PBE+D3(BJ) run on monoclinic HfZrCl8 in P2, monoclinic, +1.5% biaxial strain in the (001) plane finished: longest Zr–X distance (X = first-shell neighbor) = 2.682 Å, strain perpendicular to the (001) plane = -0.552 %
GGA-PBEsol run on orthorhombic SrZrO3 in Pnma, orthorhombic, -1.5% uniaxial strain along [010] finished: longest Zr–X distance (X = first-shell neighbor) = 2.103 Å, mean transverse normal strain = 0.366 %